{"formula": "Ho3ScO6", "sg": "Ia-3", "xc": "HSE06", "remark": "without spin-orbit coupling", "minimum vertical separation between the two lowest conduction bands near the CBM (HSE06, up to 5 eV) [eV]": 0.71}
{"formula": "calcium gallium oxide (CaGa₄O₇)", "sg": "No. 15", "xc": "HSE06", "minimum vertical separation between the two lowest conduction bands near the CBM (HSE06, up to 5 eV) [eV]": 2.85}
{"formula": "IrO₉P₃", "sg": "No. 2", "xc": "HSE06", "minimum vertical separation between the two lowest conduction bands near the CBM (HSE06, up to 5 eV) [eV]": 0.11}
{"formula": "Mg3Al2N4", "sg": "C2/c", "xc": "HSE06", "minimum vertical separation between the two lowest conduction bands near the CBM (HSE06, up to 5 eV) [eV]": 1.48}
{"formula": "RhBO3", "sg": "R-3c", "xc": "HSE06", "minimum vertical separation between the two lowest conduction bands near the CBM (HSE06, up to 5 eV) [eV]": 0.65}
{"formula": "normal spinel Ga₂MgO₄", "xc": "HSE06", "minimum vertical separation between the two lowest conduction bands near the CBM (HSE06, up to 5 eV) [eV]": 2.89}
{"formula": "Mg2AsN3", "sg": "Cmc21", "xc": "HSE06", "minimum vertical separation between the two lowest conduction bands near the CBM (HSE06, up to 5 eV) [eV]": 1.70}
{"formula": "AlGeO₃", "sg": "No. 162", "xc": "HSE06", "minimum vertical separation between the two lowest conduction bands near the CBM (HSE06, up to 5 eV) [eV]": 2.15}
{"formula": "HfSnO4", "sg": "Cmmm", "xc": "HSE06", "minimum vertical separation between the two lowest conduction bands near the CBM (HSE06, up to 5 eV) [eV]": 2.08}
{"formula": "O₁₂TeY₆", "sg": "No. 148", "xc": "HSE06", "minimum vertical separation between the two lowest conduction bands near the CBM (HSE06, up to 5 eV) [eV]": 1.85}
{"formula": "indium gallium nitride (InGa₂N₃)", "sg": "No. 36", "xc": "HSE06", "minimum vertical separation between the two lowest conduction bands near the CBM (HSE06, up to 5 eV) [eV]": 2.64}
{"formula": "indium gallium nitride (InGaN₂)", "sg": "No. 122", "xc": "HSE06", "minimum vertical separation between the two lowest conduction bands near the CBM (HSE06, up to 5 eV) [eV]": 2.43}
{"formula": "calcium cadmium niobium oxide (Ca₇CdNb₁₆O₃₂)", "sg": "No. 8", "case": "carriers: electrons", "xc": "HSE06", "minimum vertical separation between the two lowest conduction bands near the CBM (HSE06, up to 5 eV) [eV]": 0.55}
{"formula": "yttrium hafnium oxide (Y₂HfO₅)", "sg": "No. 63", "xc": "HSE06", "minimum vertical separation between the two lowest conduction bands near the CBM (HSE06, up to 5 eV) [eV]": 1.15}
{"formula": "AlN₄PZn₂", "sg": "No. 82", "xc": "HSE06", "minimum vertical separation between the two lowest conduction bands near the CBM (HSE06, up to 5 eV) [eV]": 0.02}
{"formula": "tin niobium oxide (SnNb₂O₆)", "sg": "No. 15", "xc": "HSE06", "minimum vertical separation between the two lowest conduction bands near the CBM (HSE06, up to 5 eV) [eV]": 0.16}